First-principles data

Within HSE06 on r²SCAN geometries, a Ga atom (neighbours O at 1.85, 1.85, 1.92, 1.93 and 2.14 Å; nearest metal Ga at 2.93 Å; 4.98 Å from the defect) at an O vacancy holding one H (charge 0; as H on metal; the missing O was bonded to 3 Ga; nearest metals Ga at 1.7 Å, Ga at 1.8 Å, Ga at 1.9 Å, Ga at 3.3 Å and Ga at 3.3 Å) in amorphous Ga₂O₃ (remark: not checked against measurements; a learned potential made the glass; this method's Ga and In couplings were 30 to 70% too small in two measured radicals; the isotropic part lacks core polarization; this form is never the stable one in HSE06) is found to have an isotropic hyperfine parameter for ⁶⁹Ga of 56.4 MHz, a smallest-magnitude ⁶⁹Ga A-tensor principal value of 54.6 MHz, a ⁶⁹Ga hyperfine tensor eigenvalue of second-largest magnitude of 54.8 MHz and a principal value of A(⁶⁹Ga) with the largest magnitude of 59.8 MHz.
Within HSE06 on r²SCAN geometries, a Ga atom (neighbours O at 1.84, 1.85, 1.85 and 1.86 Å; nearest metal Zn at 3.11 Å; 4.58 Å from the defect) at an O vacancy (charge +1; the missing O was bonded to 2 In, 1 Ga and 1 Zn; nearest metals Ga at 1.7 Å, Zn at 2.0 Å, In at 2.5 Å, In at 2.9 Å and Ga at 3.2 Å) in amorphous InGaZnO4 of low density (5.53 g/cm³) (remark: not checked against measurements; a learned potential made the glass; this method's Ga and In couplings were 30 to 70% too small in two measured radicals; the isotropic part lacks core polarization; this form is never the stable one in HSE06) is found to have an isotropic hyperfine parameter for ⁶⁹Ga of 102 MHz, a smallest-magnitude ⁶⁹Ga A-tensor principal value of 97.0 MHz, a ⁶⁹Ga hyperfine tensor eigenvalue of second-largest magnitude of 98.0 MHz and a principal value of A(⁶⁹Ga) with the largest magnitude of 113 MHz.